- Mo-doped β-Ga2O3 (C2/m, 4.17% of Ga sites substituted, 1.6×10²¹ cm⁻³), charge-neutral periodic doping, site bonded to 6 oxygen atoms, cell fixed to the undoped r2SCAN lattice, no spin-orbit interaction: HSE06 on r²SCAN geometries (remark: not checked against measurements) mean energy of the majority-spin Mo d level in the conduction band (above the valence band edge) 7.76 eV, bottom of the majority-spin Mo d level in the conduction band (above the valence band edge) 7.67 eV, top of the majority-spin Mo d level in the conduction band (above the valence band edge) 7.84 eV, filling of the majority-spin Mo d level in the conduction band 0.0 %, share on Mo of the majority-spin Mo d level in the conduction band 36 %